Relaxed structures from a DFT study of the aqueous cleavage of the Si-N bond of SiH(OH)2-NHSiH3 (a cluster model of silicon nitride) by F⁻ with NH4⁺; 3 further explicit waters, its parts already together

They can include metastable forms and fragments. Learned potentials proposed many of the starting structures.

The reactants' complex (1 F, 17 H, 2 N, 5 O and 2 Si atoms, singlet), relaxed in B3LYP-D4 in a continuum of water:
27
pbc="F F F"
O -1.02 -1.067 0.329
Si -0.481 -0.376 1.727
O 1.133 -0.474 1.935
N -0.978 1.286 1.718
Si -2.526 1.954 1.272
F 2.669 0.467 0.14
N 1.933 -1.266 -1.718
O 0.831 2.206 -0.552
O 0.498 -3.328 -0.314
O -0.503 0.297 -1.957
H -0.9 -0.573 -0.527
H -1.077 -1.175 2.814
H 1.762 -0.086 1.246
H -0.492 1.843 2.427
H -2.375 3.42 1.11
H -2.955 1.344 -0.006
H -3.587 1.706 2.286
H 0.015 -3.958 -0.87
H 1.554 -2.122 -1.262
H 2.657 -1.516 -2.397
H 1.148 -0.79 -2.189
H 0.242 2.105 0.223
H 1.603 1.621 -0.326
H 2.316 -0.604 -0.983
H -0.162 -2.639 -0.073
H -1.242 0.627 -2.489
H -0.064 1.098 -1.564

The products' complex (1 F, 17 H, 2 N, 5 O and 2 Si atoms, singlet), relaxed in B3LYP-D4 in a continuum of water:
27
pbc="F F F"
O -1.012 0.148 2.52
Si -1.894 0.764 1.283
O -1.053 1.264 0.033
N 1.191 -1.286 1.678
Si 0.662 -2.777 0.942
F -2.903 -0.44 0.795
N -0.49 -0.268 -2.095
O 1.559 1.76 0.092
O -1.65 3.408 -1.453
O 2.329 -0.17 -1.672
H -0.196 -0.382 2.268
H -2.803 1.767 1.872
H 0.548 -0.368 -2.061
H 1.596 -0.597 1.037
H 0.125 -3.638 2.022
H 1.732 -3.521 0.224
H -0.408 -2.447 -0.028
H -0.788 0.325 -1.255
H 1.828 -1.389 2.471
H -0.926 -1.193 -2.044
H -0.767 0.186 -2.97
H 0.572 1.592 0.139
H 1.866 1.754 1.011
H -2.572 3.312 -1.731
H -1.471 2.608 -0.887
H 2.756 -0.917 -1.226
H 2.168 0.504 -0.964

An intermediate (1 F, 17 H, 2 N, 5 O and 2 Si atoms, singlet), relaxed in B3LYP-D4 in a continuum of water:
27
pbc="F F F"
O -0.671 -1.502 1.409
Si -1 -1.444 -0.35
O 0.614 -1.825 -0.755
N -1.504 0.213 -0.192
Si -1.949 1.052 1.246
F -1.306 -1.358 -2.105
N 1.547 -0.153 2.306
O -0.326 0.633 -3.643
O 1.902 0.295 -1.962
O 1.982 1.792 0.31
H -0.866 -2.35 1.829
H -1.944 -2.591 -0.285
H 1.147 -2.048 0.021
H -1.727 0.699 -1.058
H -0.817 1.39 2.147
H -2.963 0.342 2.07
H -2.552 2.345 0.816
H 2.366 -0.765 2.375
H 1.721 0.587 1.582
H 1.387 0.29 3.217
H 0.696 -0.719 2.028
H -0.864 1.422 -3.475
H -0.754 -0.081 -3.117
H 1.21 0.573 -2.603
H 1.507 -0.513 -1.553
H 1.235 2.409 0.3
H 1.928 1.309 -0.557

An intermediate (1 F, 17 H, 2 N, 5 O and 2 Si atoms, singlet), relaxed in B3LYP-D4 in a continuum of water:
27
pbc="F F F"
O 0.573 -1.78 -1.111
Si -0.453 -0.455 -1.2
O -0.002 0.958 -0.457
N -1.1 -1.088 0.647
Si -1.656 -2.793 0.738
F 0.067 -0.005 -2.755
N 1.097 2.927 -1.849
O 2.289 -1.819 1.175
O -1.793 2.269 1.214
O 1.661 0.875 1.741
H 1.104 -1.928 -1.908
H -1.852 -0.636 -1.636
H 0.419 1.702 -1.038
H -1.847 -0.44 0.925
H -2.674 -2.901 1.808
H -0.487 -3.636 1.049
H -2.254 -3.146 -0.566
H -0.345 -0.927 1.325
H 2.007 2.657 -2.229
H 0.522 3.215 -2.644
H 1.251 3.761 -1.277
H 1.743 -1.908 0.367
H 2.121 -0.892 1.457
H -1.142 1.816 0.63
H -1.393 2.232 2.095
H 1.102 0.99 2.525
H 1.043 0.954 0.976
